Computed values

OH-terminated amorphous HfO2 (6.7 OH nm⁻²), tetraisopropoxohafnium adsorbed on a full inhibitor layer of (dimethylamino)trimethylsilane (bound by SiMe3(NMe2) + H* → SiC3H9* + C2H7N; 2.5 per nm²), less one molecule per cell,, 1.19 nm² cell, gas at 10 Pa
functional: transition-state theory on rev-vdW-DF2//r2SCAN+rVV10
remark: not checked against measurements; one patch of a glass that a learned potential made; with estimated vibrations
log10 of the equilibrium fractional coverage by the intact molecule at 250 °C, ignoring reactions: -6.8

bare cubic TaN(100), distorted, reaction C2H3O2* → C2H3O* + O* at a full inhibitor layer of acetic acid (bound by AcOH → C2H3O2* + ½ H2; 5.2 per nm²), 1.54 nm² cell
functional: r2SCAN+rVV10
remark: a structure isn't fully relaxed; the ideal slab's distortion is peculiar to this cell
dTS(C–O) of the bond cleaved in the reaction: 1.89 Å
lower bound on the magnitude of the imaginary vibrational frequency at the transition state: 341 cm-1

OH-terminated amorphous InGaZnO4 (6.9 OH nm⁻²), reaction Ru(dmbd)(CO)3 → RuC9H10O3* (in which its C bonds to the surface's O; Ru(dmbd)(CO)3 = tricarbonyl(2,3-dimethylbutadiene)ruthenium), 1.16 nm² cell, gas at 10 Pa
functional: transition-state theory on optB88-vdW//r2SCAN+rVV10
remark: r2SCAN+rVV10 missed its lab check on sticking probabilities; one patch of a glass that a learned potential made; the product can fall back, so it assumes a further step that takes 1 s; the slab has a lower form; with estimated vibrations
log10 of the net turnover frequency in s⁻¹ at 150 °C, neglecting competing reactions: -8.0
log10 of the net turnover frequency in s⁻¹ at 250 °C, neglecting competing reactions: -9.5
log10 of the net turnover frequency in s⁻¹ at 350 °C, neglecting competing reactions: -10.4
log10 of the net turnover frequency in s⁻¹ at 450 °C, neglecting competing reactions: -11.1

OH-terminated amorphous SiO2 (4.1 OH nm⁻²), reaction C5H10F3OSi* + H* → C5H11F3OSi at a full inhibitor layer of (dimethylamino)dimethyl(3,3,3-trifluoropropyl)silane (bound by SiMe2(C2H4CF3)(NMe2) + H* → SiC5H10F3* + C2H7N; 2.1 per nm²), 1.45 nm² cell
functional: transition-state theory on ωB97M-V//r2SCAN+rVV10
remark: r2SCAN+rVV10 missed its lab check on layers' densities and losses; no saddle was found; one patch of a glass that a learned potential made; the reference surface relaxed to a lower form; the slab has a lower form
log10 of the net turnover frequency in s⁻¹ at 150 °C, neglecting competing reactions: -15.5
log10 of the net turnover frequency in s⁻¹ at 250 °C, neglecting competing reactions: -8.8
log10 of the net turnover frequency in s⁻¹ at 350 °C, neglecting competing reactions: -4.3
log10 of the net turnover frequency in s⁻¹ at 450 °C, neglecting competing reactions: -1.1

bare TiC(100) versus amorphous SiO2 with 4.1 OH per nm², initial uptake of (cyclopentadienyl)tris(dimethylamido)hafnium with no inhibitor, precursor at 10 Pa
functional: transition-state theory on rev-vdW-DF2//r2SCAN+rVV10 (no better than guessing on published processes)
remark: this method missed its lab check on sticking probabilities; first steps on ideal surfaces, not a film's selectivity; one patch of a glass that a learned potential made; the limits are for a further step that takes 1 s or no time; the slab has a lower form; this approach missed its lab check on selectivity; uptake on TiC(100) is rough
lower limit of log10(uptake rate on TiC(100) / uptake rate on SiO2) at 150 °C: -5.2
lower limit of log10(uptake rate on TiC(100) / uptake rate on SiO2) at 250 °C: -8.8
lower limit of log10(uptake rate on TiC(100) / uptake rate on SiO2) at 350 °C: -11.1
upper-bound log10 uptake-rate ratio TiC(100)/SiO2 at 150 °C: -0.5
upper-bound log10 uptake-rate ratio TiC(100)/SiO2 at 250 °C: -2.3
upper-bound log10 uptake-rate ratio TiC(100)/SiO2 at 350 °C: -3.5

(0001) surface of wurtzite CoO bearing 5.7 bridging OH groups per square nanometre, representing cobalt native oxide, reaction O-H* + HfCl4 → O-HfCl3* + HCl at a full inhibitor layer of 3-hexyne (bound by hexyne + H* → C6H11*; 2.8 per nm²), less one molecule per cell,, 1.40 nm² cell, gas at 10 Pa
functional: transition-state theory on optB88-vdW//r2SCAN+rVV10
remark: not checked against measurements; from a constrained structure, not a true saddle; the products lie above the transition state; this method nearly closes the oxide's gap; with estimated vibrations
activation energy for reaction out of the adsorbed state from the Arrhenius equation at 250 °C: 1.01 eV
log10 of the forward rate constant from the adsorbed state (s⁻¹) at 250 °C: 3.4
log10 of the reaction probability per surface collision at 250 °C: 0.0

amorphous MoO3 with 4.1 OH per nm² (a model of molybdenum's native oxide), tricarbonyl(trimethylenemethane)ruthenium adsorbed on a full inhibitor layer of butylphosphonic acid (bound by BuPO3H2 + OH* → PC4H10O3* + H2O; 3.4 per nm²), less one molecule per cell,, 1.46 nm² cell
functional: transition-state theory on HSE06-D3(BJ)//r2SCAN+rVV10
remark: not checked against measurements; a structure isn't fully relaxed; one patch of a glass that a learned potential made; the reference layer relaxed to a lower form; with estimated vibrations
Arrhenius activation energy of molecular desorption at 250 °C: 0.48 eV
common logarithm of k_des in s⁻¹ for the molecularly adsorbed species leaving intact at 150 °C: 11.8
common logarithm of k_des in s⁻¹ for the molecularly adsorbed species leaving intact at 250 °C: 12.9

clean Cu(111), reaction Hf(NMe2)4 → Hf(NMe2)3* + NMe2* (Hf(NMe2)4 = tetrakis(dimethylamido)hafnium) at a full inhibitor layer of 1,3-diisopropylimidazol-2-ylidene (bound by IiPr → IiPr*; 1.3 per nm²), 1.48 nm² cell
functional: r2SCAN+rVV10
remark: not checked against measurements; an unconfirmed saddle; the inhibitors move aside, over an unknown barrier
ΔETS (vs. separated reactants): 1.49 eV
activation energy Ea referenced to the adsorbed state: 2.40 eV